Computed values

With r2SCAN meta-GGA, we obtain for an O atom (bonded to 2 Ga and 1 Zn; 3.68 Å from the defect) at an O vacancy (charge 0; the missing O was bonded to 1 In and 2 Zn; nearest metals Zn at 1.4 Å, In at 1.7 Å, Zn at 1.8 Å, In at 3.2 Å and Zn at 3.5 Å) in amorphous InGaZnO4 (cooled at 270 K/ps) (remark: not checked against measurements; a learned potential made the glass; the structure isn't a minimum in HSE06; with the core hole its sign may differ) an initial-state oxygen 1s core-electron binding energy minus its mean value in the film without defects of 0.38 eV and an O 1s BE shift (initial state only, same atom, defective minus pristine) of -0.04 eV.